First-principles data

r2SCAN predicts that RuCo2CuNiAl5 in Amm2 has a formation energy of -0.6 eV/atom.

r2SCAN predicts that YbPd2Pt in P4/mmm (-1.6% biaxial strain in the (001) plane) has an energy relative to the unstrained cell of 5.317 meV/atom and a mean in-plane stress, positive in tension of -3.023 GPa.

r²SCANh gives HgCd3Se2Te2 in R3m ((10-10) plane strained biaxially by -2%) a theoretical band gap of 0.7 eV.

HSE06 predicts that the iron telluride FeTe in I4/m has a theoretical band gap of 0.0 eV.

HSE06 gives CoOF in P41212 (spins 90° spiral) a theoretical band gap of 1.9 eV.

B3LYP predicts that pyrochlore Sc2Si2O7 in Fd-3m has a theoretical smallest direct gap of 5.945 eV.

LDA predicts that the scandium chromium iron carbide ScCrFe2C in P4/mmm has a net magnetic moment of 0.4 μB/atom.

PBEsol gives ordered In0.5Al0.5Te in R-3m a formation energy of -0.3 eV/atom.